SiP2O7 (P63/m) / r²SCAN / electrons per atom (filled shells, Si 3p): 1.0 / band centre from the valence band top (filled shells, Si 3p): -6.97 eV / electrons per atom (filled shells, P 3p): 1.1 / band centre from the valence band top (filled shells, P 3p): -5.99 eV / electrons per atom (filled shells, O 2p): 5.1 / band centre from the valence band top (filled shells, O 2p): -3.17 eV
monoclinic Hf₃TaSb (C2/m, no. 12) / r²SCAN / electrons per atom (filled shells, Hf 5d): 3.1 / band centre from the Fermi level (filled shells, Hf 5d): -1.92 eV / electrons per atom (filled shells, Ta 5d): 4.0 / band centre from the Fermi level (filled shells, Ta 5d): -1.61 eV / electrons per atom (filled shells, Sb 5s): 1.4 / band centre from the Fermi level (filled shells, Sb 5s): -10.61 eV
monoclinic Tl₃Ce₂BiSe₆ (C2/m, no. 12) / r2SCAN+rVV10 / electrons per atom (filled shells, Bi 6s): 2.0 / band centre from the valence band top (filled shells, Bi 6s): -11.14 eV / electrons per atom (filled shells, Bi 6p): 2.2 / electrons per atom (filled shells, Se 4p): 4.6 / band centre from the valence band top (filled shells, Se 4p): -2.80 eV
tetragonal Fr₅HI₄ (I4, no. 79) / r2SCAN+rVV10 / electrons per atom (filled shells, H 1s): 1.6 / band centre from the valence band top (filled shells, H 1s): -0.09 eV / electrons per atom (filled shells, I 5p): 5.7 / band centre from the valence band top (filled shells, I 5p): -1.62 eV